First-principles data

alpha-Ge, Co_Ge center, most stable configuration of each charge state by HSE06 (remark: it may have changed its form) → change in formation energy at -1% strain under uniaxial stress along [110] in the most favourable orientation (charge -1, Fermi level at the valence band top) -136 meV
zinc-blende Si0.5Ge0.5, V_Si center, ordered alloy, lowest-energy configuration for each charge state by HSE06 (remark: a charge isn't stable at this strain; not checked against measurements) → change in formation energy at -1% strain under uniaxial stress along [110] in the most favourable orientation (charge +1, Fermi level at the valence band top) 20 meV